Simulation summary

PBE run on HfZr2TiO8 (space group I-4) finished: hole mass (harmonic mean over directions) = 1.671 m_e
PBE run on Pd₂TeSeS₂ (space group P2₁, No. 4), 8 GPa finished: density of states within about 0.4 eV of the Fermi level = 0.542 states/eV per atom
PBE run on In3P2Sb (space group P3m1) finished: formation energy = -0.1 eV/atom
rev-vdW-DF2 run on Ge₂Y₂Te₅ (space group P3̄m1, No. 164) finished: density = 5.739 g/cm³, mean distance to the nearest neighbour = 2.991 Å, lattice constant a = 4.297 Å, lattice constant c = 17.39 Å, mean distance from the Y site to its 6 nearest neighbours = 3.087 Å
mBJ run on Ga4Cl7 (space group R-3m), at 6 GPa finished: electron effective mass = 0.69 m_e
MACE-MPA-0 (machine-learned potential) run on Ag₉In₂Ga (space group P2/m, No. 10) (remark: doubtful) finished: volume = 19 Å³/atom
MACE-MPA-0 (machine-learned potential) run on PbO (lead monoxide) (space group Fm3̄m, No. 225) finished: longitudinal speed of sound in a polycrystal = 3.680 km/s, transverse speed of sound in a polycrystal = 1.794 km/s, elastic Debye temperature = 227.5 K
WC run on MnSe (manganese(II) selenide) (space group R3̄m, No. 166), (0001) plane strained biaxially by +2%, remaining dimensions unchanged finished: largest spin moment on one atom = 4.228 μB
LDA run on Ni₂AgCu₃ (space group Pm, No. 6), biaxially strained by +1.2% in the (001) plane finished: density of states within about 0.2 eV of the Fermi level = 0.604 states/eV per atom, energy relative to the unstrained cell = 3.293 meV/atom, mean in-plane stress, positive in tension = 3.920 GPa
PET-OMat-S (machine-learned potential) run on Ru₃Ga₂Sb₂ (space group C2/m, No. 12) finished: volume = 19 Å³/atom
PBE+U run on LiTaF₃ (space group R3̄, No. 148), lattice fixed to that of LiVF₃ finished: calculated band gap = 0.3 eV
PBEsol run on MgTiO3 (space group C2/m), +3% biaxial strain in the (001) plane finished: lowest optical phonon at the zone centre (negative if imaginary) = 86.09 cm⁻¹
PBE run on La₂TiGaO₆ (space group R3̄, No. 148) (remark: doubtful: the gap is so narrow that the bands may be inverted) finished: hole mass (harmonic mean over directions) = 4.217 m_e
r²SCAN run on K₄ZnP₂ (space group C222₁, No. 20), biaxially strained by +3% in the (001) plane (remark: doubtful) finished: hole mass (harmonic mean over directions) = 1.513 m_e
r²SCAN run on GaAl₅PAs₅ (space group Cm, No. 8) finished: volume = 22 Å³/atom
MACE-MPA-0+D3(BJ) (machine-learned potential) run on Zr₂TiSiO₈ (space group I4̄, No. 82) finished: volume = 11 Å³/atom